## WMoS3Se (space group P3m1, No. 156), pressure: 4 GPa
HSE06+D3(BJ) results
calculated bandgap: 1.06 eV

## strontium scandium indium oxide (Sr2Sc3InO8) (space group Cm, No. 8)
BLYP results
remark: doubtful: it includes the strain energy of another functional's geometry
formation energy from the elements: -3.09 eV/atom

## Ag-Pd-Ni compound Ag3PdNi (space group P2/m, No. 10)
HSE results
remark: doubtful
formation energy from the elements: -0.02 eV/atom

## Al2GeSe (space group I-42d, No. 122)
r²SCAN results
volume: 23.7 Å³/atom

## calcium nickel oxide (CaNi4O8) (space group R-3m, No. 166), uniaxially strained by -0.5% along [0001]
r²SCAN results
mean strain normal to the load axis: 0.060 %

## PbMgSeTe (space group R3m, No. 160)
GGA-PBEsol results
volume: 26.9 Å³/atom

## GeSi3C4 (space group P-4m2, No. 115), uniaxially strained by -1.5% along [001]
WC results
calculated bandgap: 1.40 eV

## Sc-Cu-Au-In compound Sc6CuAuIn4 (space group I4/mmm, No. 139), (001) biaxial strain, ε = -3%
r2SCAN+D3(BJ)-ATM results
volume: 20.4 Å³/atom